{"compound": "Hf2CuGe", "space_group": "P21/m", "system": "(001) surface, 14.0 Å film", "method": "DFT (PBEsol)", "density of states within about 0.2 eV of the Fermi level [states/eV per atom]": 0.804}
{"compound": "La2H5", "space_group": "I4_1/amd", "system": "(110) facet, 7.8 Å film", "method": "DFT (r2SCAN)", "density of states within about 0.2 eV of the Fermi level [states/eV per atom]": 0.219}
{"compound": "Pd2GdSi", "space_group": "Pnma", "system": "(100) facet, 11.0 Å film", "method": "HISS", "density of states within about 0.2 eV of the Fermi level [states/eV per atom]": 0.403, "spin polarisation near the Fermi level [%]": -7.41, "largest spin moment on one atom [μB]": 7.146}
{"compound": "Sn3Pd4Mg2", "space_group": "C2/m", "system": "(001) facet, 9.1 Å film", "method": "r2SCAN+SOC", "density of states within about 0.2 eV of the Fermi level [states/eV per atom]": 0.636}
{"compound": "InAg4Au", "space_group": "C2/m", "system": "(100) facet, 13.0 Å film", "method": "DFT (r2SCAN)", "density of states within about 0.2 eV of the Fermi level [states/eV per atom]": 0.265}
{"compound": "ZrNi2Si2", "space_group": "I4/mmm", "method": "DFT (PBEsol)", "density of states within about 0.2 eV of the Fermi level [states/eV per atom]": 0.594}
{"compound": "Al3ZnTi2", "system": "slab cut parallel to the (100) plane, about 8 Å thick (on the ordered crystal's own axes)", "method": "vdW-DF-cx", "density of states within about 0.2 eV of the Fermi level [states/eV per atom]": 0.639}
{"compound": "Ni4Pt5", "space_group": "C2/m", "system": "(100) facet, 8.0 Å film", "method": "hybrid DFT (HSE06)", "density of states within about 0.2 eV of the Fermi level [states/eV per atom]": 0.340, "spin polarisation near the Fermi level [%]": -25.25, "largest spin moment on one atom [μB]": 1.407}
{"compound": "In3Y2La", "space_group": "P4/mmm", "system": "(110) facet, 8.0 Å film", "method": "DFT (r2SCAN)", "remark": "doubtful: the cells may differ in a second way, such as a distortion that only some of them made, so their differences needn't come from the stated change", "density of states within about 0.2 eV of the Fermi level [states/eV per atom]": 1.053}
{"compound": "Ru5TaSi4", "space_group": "P4/mmm", "system": "(110) facet, 4.1 Å film", "method": "vdW-DF-C09", "density of states within about 0.2 eV of the Fermi level [states/eV per atom]": 0.841}
{"compound": "Pd2PtMg3", "space_group": "P4/mmm", "system": "(110) facet, 12.7 Å film", "method": "DFT (r2SCAN)", "density of states within about 0.2 eV of the Fermi level [states/eV per atom]": 0.397}
{"compound": "Mg2Si", "space_group": "P-62m", "method": "DFT (r2SCAN)", "density of states within about 0.2 eV of the Fermi level [states/eV per atom]": 0.188}
{"compound": "IrMn2Hf3", "space_group": "P4/mmm", "system": "(101) facet, 12.0 Å film", "method": "DFT (r2SCAN)", "density of states within about 0.2 eV of the Fermi level [states/eV per atom]": 0.408, "spin polarisation near the Fermi level [%]": -2.41, "largest spin moment on one atom [μB]": 4.136}
{"compound": "NiSrSi2", "space_group": "R-3m", "method": "DFT (PBEsol)", "density of states within about 0.2 eV of the Fermi level [states/eV per atom]": 0.323, "mean Fermi velocity [10⁵ m/s]": 6.305, "shear modulus (Hill average) [GPa]": 51.78, "Young's modulus (Hill average) [GPa]": 129.6, "elastic constant C11 [GPa]": 197.9, "elastic constant C12 [GPa]": 71.35}
{"compound": "RhPtGe2", "space_group": "Pmn21", "method": "mBEEF", "density of states within about 0.2 eV of the Fermi level [states/eV per atom]": 0.163}
{"compound": "CuNiNb6", "space_group": "I4/mmm", "system": "(100) facet, 6.9 Å film", "method": "WC", "density of states within about 0.2 eV of the Fermi level [states/eV per atom]": 1.209}
{"compound": "SnCuPd", "space_group": "I4/mmm", "method": "r2SCAN+SOC", "density of states within about 0.2 eV of the Fermi level [states/eV per atom]": 0.351}
{"compound": "InCoTiHf", "space_group": "P4mm", "method": "DFT (r2SCAN)", "density of states within about 0.2 eV of the Fermi level [states/eV per atom]": 0.803, "mean Fermi velocity [10⁵ m/s]": 2.629, "spin polarisation near the Fermi level [%]": 5.27, "largest spin moment on one atom [μB]": 1.253}
{"compound": "ScMg5Ca4", "space_group": "P4/mmm", "system": "(110) facet, 10.7 Å film", "method": "mBEEF", "density of states within about 0.2 eV of the Fermi level [states/eV per atom]": 0.830}
{"compound": "Mo2VSe5Te", "space_group": "Cm", "system": "sheet, 2 layers", "method": "BEEF-vdW", "density of states within about 0.2 eV of the Fermi level [states/eV per atom]": 0.258, "spin polarisation near the Fermi level [%]": -17.96, "largest spin moment on one atom [μB]": 0.673}
{"compound": "W8Nb", "space_group": "I4/mmm", "system": "(100) facet, 4.8 Å film", "method": "DFT (r2SCAN)", "density of states within about 0.2 eV of the Fermi level [states/eV per atom]": 1.475}
{"compound": "InHf4C2Sb", "system": "slab cut parallel to the (11-20) plane, about 8 Å thick (on the ordered crystal's own axes), with As for the outermost Sb", "method": "hybrid DFT (HSE06)", "density of states within about 0.2 eV of the Fermi level [states/eV per atom]": 0.380}
{"compound": "Ga5Mn2Ti", "space_group": "I4/mmm", "system": "(100) facet, 9.5 Å film", "method": "vdW-DF-C09", "density of states within about 0.2 eV of the Fermi level [states/eV per atom]": 0.563, "spin polarisation near the Fermi level [%]": -7.75, "largest spin moment on one atom [μB]": 3.132}
{"compound": "Cu3Ni4Co", "space_group": "P3m1", "system": "(11-20) facet, 6.2 Å film", "method": "hybrid DFT (HSE06)", "density of states within about 0.2 eV of the Fermi level [states/eV per atom]": 0.258, "spin polarisation near the Fermi level [%]": 3.59, "largest spin moment on one atom [μB]": 2.177}